## orthorhombic Sr3Cu9Ga2 (Immm)
r2SCAN results
formation energy: -0.11 eV per atom